Computed values

Q: What does r²SCAN+rVV10 give for orthorhombic Mg$_{10}$ZnAs (#38)?
A: The electronic DOS in a window of about ±0.4 eV centered on the Fermi energy is 0.353 states/eV per atom.

Task: estimate the DFT (LDA) result for rhombohedral Fe$_7$O$_8$ (#166) (uniaxial [0001] strain of -4.5%).
Answer: electronic DOS in a window of about ±0.4 eV centered on the Fermi energy 0.876 states/eV per atom, spin polarization near E$_F$ -6.18 % and maximum local spin moment 3.293 μ_B

Q: What does DFT-r2SCAN give for monoclinic Ti$_4$FeS$_8$ (#12) (at a pressure of 10 GPa)?
A: The electronic DOS in a window of about ±0.4 eV centered on the Fermi energy is 0.391 states/eV per atom.

Q: What does DFT-PBEsol give for trigonal W$_2$Ti$_2$C$_3$Si (#164) (sheared by +1.2% between the [11$\bar{2}$0] and [1$\bar{1}$00] axes)?
A: The electronic DOS in a window of about ±0.4 eV centered on the Fermi energy is 0.401 states/eV per atom, the energy difference ΔE with respect to the unstrained lattice is 0.696 meV per atom and the τ is 1.603 GPa.